Computed values

crystal  case  theory  remark  emission FWHM at 0 K for hole capture in charge state -3 [eV]
baddeleyite-type HfO2  silver substitutional on hafnium, net spin 1 μB at charge -2 and 0 μB at charge -3  DD-r²SCAN  the host also self-traps holes; such values missed their lab check  0.44